silicon-II by PET-OMAD-S (machine-learned potential) (remark: without LO-TO splitting) → top optical phonon 342 cm⁻¹ [experiment: Si (diamond, Fd-3m): highest zone-centre phonon = 520.2 cm⁻¹ (single crystal, 298 K, Raman scattering)]
Ba₂ScNbO₆ in Pmm2, (010) in-plane biaxial strain of +1.2% by r2SCAN meta-GGA → hole mass (harmonic mean over directions) 1.719 m_e, energy relative to the unstrained cell 3.030 meV/atom, mean in-plane stress, positive in tension 3.099 GPa
AlPS₂Te₂ in C2, (001) in-plane biaxial strain of +3% by PBE+D3(BJ) → lattice constant a 8.624 Å, lattice constant c 5.987 Å, density 3.603 g/cm³, mean distance to the nearest neighbour 2.247 Å, shortest distance from Te to its first shell of neighbours 2.469 Å, longest distance from Te to its first shell of neighbours 2.611 Å
VWSi₄ in C2/m, (001) in-plane biaxial strain of +3% by DFT (PBE) → lattice constant a 8.713 Å, lattice constant b 3.291 Å, lattice constant c 6.260 Å, density 6.950 g/cm³, mean distance to the nearest neighbour 2.594 Å, shortest distance from V to its first shell of neighbours 2.583 Å